DFT results

crystal	case	functional	remark	electronic reaction energy [eV]	reaction free energy with each gas at 1 bar (200 °C) [eV]	reaction free energy with each gas at 1 bar (300 °C) [eV]	reaction free energy with each gas at 1 bar (400 °C) [eV]
reaction Ru(cod)(CO)3(g) + 4 N2H4(g) → Ru(s) + 8 HCN(g) + 3 CO(g) + 10 H2(g)	cod: 1,5-cyclooctadiene	RPBE//rev-vdW-DF2	this method missed its lab check, putting depositions too far uphill	10.26	-3.56	-5.83	-8.13
reaction Rh(CH2CHCH2)3(g) + 21/2 H2(g) → Rh(s) + 9 CH4(g)	-	RPBE//rev-vdW-DF2	this method missed its lab check, putting depositions too far uphill	-11.50	-9.00	-8.79	-8.55
reaction 1/2 [IrCl3]2(g) + 3/4 Si2H6(g) → Ir(s) + 3/2 SiCl2(g) + 9/4 H2(g)	-	RPBE//rev-vdW-DF2	this method missed its lab check, putting depositions too far uphill	-2.04	-3.72	-4.03	-4.34
reaction 1.321 TaSi2(s) + TaF5(g) → 0.4643 Ta5Si3(s) + 5/4 SiF4(g)	-	optB88-vdW//rev-vdW-DF2	this method missed its lab check, putting depositions too far uphill	-1.34	-1.32	-1.33	-1.33
the reaction MoCl4(g) + 2 H2(g) → Mo(s) + 4 HCl(g)	-	rev-vdW-DF2	this method missed its lab check, putting depositions too far uphill	0.47	-0.11	-0.23	-0.35
reaction Al(N(CH3)2)3(g) + IrF6(g) + 3/2 H2(g) → IrAl(s) + 3 CH3NCH2(g) + 6 HF(g)	-	r2SCAN+rVV10//rev-vdW-DF2	this method missed its lab check, putting depositions too far uphill	-3.19	-7.40	-8.25	-9.09
reaction RhH(PF3)4(g) + AlH3(N(CH3)3)(g) → RhAl(s) + N(CH3)3(g) + 4 PF3(g) + 2 H2(g)	-	r2SCAN+rVV10//rev-vdW-DF2	this method missed its lab check, putting depositions too far uphill	0.50	-3.18	-3.88	-4.56
reaction Ti(N(CH3)2)3Cp(g) + 2 SiH2I2(g) → TiSi2(s) + CpH(g) + 3 CH3NCH2(g) + H2(g) + 4 HI(g)	-	RPBE//rev-vdW-DF2	this method missed its lab check, putting depositions too far uphill	5.52	0.88	0.04	-0.79
reaction 3 Ir(CH2CHCH2)(CO)3(g) + 5/2 Si2H6(g) → Ir3Si5(s) + 3 CH3CHCH2(g) + 9 CO(g) + 6 H2(g)	-	r2SCAN+rVV10//rev-vdW-DF2	this method missed its lab check, putting depositions too far uphill	-2.01	-9.96	-11.50	-13.03
reaction 2 Ir(EtCp)(cod)(g) + 9 Al(N(CH3)2)3(g) → Ir2Al9(s) + 27 CH3NCH2(g) + 15 C2H4(g) + 9/2 H2(g)	cod: 1,5-cyclooctadiene	optB88-vdW//rev-vdW-DF2	this method missed its lab check, putting depositions too far uphill	38.53	6.47	0.64	-5.17
reaction TaBr5(g) + 2 SiCl4(g) + 13/2 H2(g) → TaSi2(s) + 5 HBr(g) + 8 HCl(g)	-	rev-vdW-DF2	this method missed its lab check, putting depositions too far uphill	8.44	5.71	5.15	4.60
reaction TiBr4(g) + 3/2 SiH3Cl(g) → TiSi(s) + 1/2 SiHCl3(g) + 4 HBr(g)	-	rev-vdW-DF2	this method missed its lab check, putting depositions too far uphill	3.05	1.86	1.63	1.40
the reaction Nb(CH3O)5(g) + 2 SiH4(g) → NbSi2(s) + 5 CO(g) + 23/2 H2(g)	-	r2SCAN+rVV10//rev-vdW-DF2	this method missed its lab check, putting depositions too far uphill	10.36	0.32	-1.36	-3.06
reaction 3 Al(CH3)3(g) + TiI4(g) → Al3Ti(s) + 5/2 C2H6(g) + 4 CH3I(g)	-	r2SCAN+rVV10//rev-vdW-DF2	this method missed its lab check, putting depositions too far uphill	1.40	1.08	0.97	0.88
reaction 1/2 Rh(s) + N2O(g) → 1/2 RhO2(s) + N2(g)	-	r2SCAN+rVV10//rev-vdW-DF2	not checked against measurements	-1.93	-1.86	-1.84	-1.83
reaction MoOCl4(g) + 11/4 SiH3CH3(g) → MoSi2(s) + 3/4 SiCl4(g) + CO(g) + 17/4 H2(g) + 7/4 CH4(g) + HCl(g)	-	rev-vdW-DF2	this method missed its lab check, putting depositions too far uphill	-1.30	-4.19	-4.72	-5.26
reaction 2 Ru(CO)5(g) + 3/2 Si2H6(g) → Ru2Si3(s) + 10 CO(g) + 9/2 H2(g)	-	r2SCAN+rVV10//rev-vdW-DF2	this method missed its lab check, putting depositions too far uphill	3.39	-3.91	-5.29	-6.66